Simulation summary

With r²SCAN+U, we obtain for alpha-V₂Mn₂O₇ (P-1, triclinic) a crystallographic density Dx of 3.83 g/cm3 and an E_hull (compound itself excluded from the hull) of -12 meV per atom. Measurements on V2Mn2O7 (thortveitite type, C2/m) find a density of 3.8 g/cm³ (X-ray). Calculations on MoTlO₃ (Pm-3m, cubic) with r²SCAN+rVV10 yield a crystallographic density Dx of 9.25 g/cm3, an E_hull (compound itself excluded from the hull) of 88 meV per atom, a cohesive energy of the solid of 5.11 eV per atom and a N(EF) of 0.23 per eV per atom. Calculations on Y₂BaSiO₃N₂ (I4cm, tetragonal) with r²SCAN+rVV10 yield a crystallographic density Dx of 5.87 g/cm3, an E_hull (compound itself excluded from the hull) of 85 meV per atom and a cohesive energy of the solid of 6.49 eV per atom. Calculations on AlB3C3 (P6322) with r²SCAN yield a crystallographic density Dx of 2.57 g/cm3, an E_hull (compound itself excluded from the hull) of 113 meV per atom and a cohesive energy of the solid of 6.45 eV per atom. With r²SCAN, we obtain for Sn₂Ta₉C₆ (P-31m, trigonal) a crystallographic density Dx of 13.01 g/cm3, an E_hull (compound itself excluded from the hull) of 201 meV per atom, a cohesive energy of the solid of 7.67 eV per atom and a N(EF) of 0.48 per eV per atom. Calculations on Al₈CdB₁₄ (P-6m2, hexagonal) with r²SCAN yield a crystallographic density Dx of 3.68 g/cm3, an E_hull (compound itself excluded from the hull) of 46 meV per atom, a cohesive energy of the solid of 5.08 eV per atom and a N(EF) of 0.14 per eV per atom. Calculations on Al₆BeLi₄SiO₈N₄ (Pmn2₁, orthorhombic) with r²SCAN+rVV10 yield a crystallographic density Dx of 2.92 g/cm3, an E_hull (compound itself excluded from the hull) of 62 meV per atom and a cohesive energy of the solid of 5.79 eV per atom. Calculations on V₄ScC₄ (I4/m, tetragonal) with r²SCAN yield a crystallographic density Dx of 5.08 g/cm3, a cohesive energy of the solid of 6.49 eV per atom and a N(EF) of 0.449 per eV per atom. Calculations on Mo₂Y₂O₇ (I4₁/a, tetragonal) with r²SCAN+U+rVV10 yield a crystallographic density Dx of 5.91 g/cm3 and an E_hull (compound itself excluded from the hull) of -25 meV per atom. With r²SCAN, we obtain for TiBeN₂ (P6₃mc, hexagonal) a crystallographic density Dx of 3.97 g/cm3, an E_hull (compound itself excluded from the hull) of 84 meV per atom and a cohesive energy of the solid of 5.93 eV per atom. With r²SCAN, we obtain for PaLaO₄ (I4₁/amd, tetragonal) a crystallographic density Dx of 8.56 g/cm3, an E_hull (compound itself excluded from the hull) of 36 meV per atom and a cohesive energy of the solid of 7.56 eV per atom. With r²SCAN, we obtain for AlGa₂FeMn₂ (Cmmm, orthorhombic) a crystallographic density Dx of 6.76 g/cm3, an E_hull (compound itself excluded from the hull) of 2 meV per atom, a cohesive energy of the solid of 3.64 eV per atom and a N(EF) of 0.47 per eV per atom. Calculations on RaCO₃ (Pnma, orthorhombic) with r²SCAN+rVV10 yield a crystallographic density Dx of 5.85 g/cm3, an E_hull (compound itself excluded from the hull) of -434 meV per atom and a cohesive energy of the solid of 5.99 eV per atom. Calculations on TiO₄Se (Pnma, orthorhombic) with r²SCAN+D4 yield a crystallographic density Dx of 3.97 g/cm3 and an E_hull (compound itself excluded from the hull) of 18 meV per atom. With r²SCAN+U, we obtain for Sc₂MnO₄ (Cmcm, orthorhombic) a crystallographic density Dx of 4.41 g/cm3 and an E_hull (compound itself excluded from the hull) of 76 meV per atom. With r²SCAN+rVV10, we obtain for AlAgSiSe₄ (I-4, tetragonal) a crystallographic density Dx of 4.55 g/cm3, an E_hull (compound itself excluded from the hull) of 6 meV per atom and a cohesive energy of the solid of 3.84 eV per atom. Calculations on Be₃SrO₄ (P-62c, hexagonal) with r²SCAN yield a crystallographic density Dx of 3.64 g/cm3, an E_hull (compound itself excluded from the hull) of -11 meV per atom and a cohesive energy of the solid of 6.04 eV per atom. With r²SCAN, we obtain for B19 WIr (Pmma) a crystallographic density Dx of 20.99 g/cm3, an E_hull (compound itself excluded from the hull) of -26 meV per atom, a cohesive energy of the solid of 7.85 eV per atom and a N(EF) of 0.59 per eV per atom. Calculations on Rh₂HoP₂ (P-3m1, trigonal) with r²SCAN yield a crystallographic density Dx of 8.51 g/cm3, an E_hull (compound itself excluded from the hull) of 21 meV per atom and a N(EF) of 0.46 per eV per atom. Calculations on K₅V₂O₁₂ (P1, triclinic) with r²SCAN yield a crystallographic density Dx of 2.59 g/cm3, an E_hull (compound itself excluded from the hull) of 88 meV per atom and a cohesive energy of the solid of 4.27 eV per atom. Calculations on Ti₂Ba₃O₇ (I4/mmm, tetragonal) with r²SCAN+U yield a crystallographic density Dx of 6.00 g/cm3 and an E_hull (compound itself excluded from the hull) of 0 meV per atom. Calculations on Ga₉Na₇S₁₆ (P1, triclinic) with r²SCAN+rVV10 yield a crystallographic density Dx of 3.16 g/cm3, an E_hull (compound itself excluded from the hull) of 30 meV per atom and a cohesive energy of the solid of 3.70 eV per atom. With r²SCAN, we obtain for FeB (Cmcm, orthorhombic) a crystallographic density Dx of 6.88 g/cm3, an E_hull (compound itself excluded from the hull) of -52 meV per atom, a cohesive energy of the solid of 5.68 eV per atom and a N(EF) of 0.46 per eV per atom. Experimentally, FeB (Pnma) has a density of 6.75 g/cm³. With r²SCAN, we obtain for ZrScC (F-43m, cubic) a crystallographic density Dx of 4.71 g/cm3, an E_hull (compound itself excluded from the hull) of 44 meV per atom, a cohesive energy of the solid of 6.43 eV per atom and a N(EF) of 0.64 per eV per atom.